Calculations on Sc2TaNbO8 [P1] with SevenNet-l3i5 (machine-learned potential) yield a bulk elastic modulus of 107 GPa.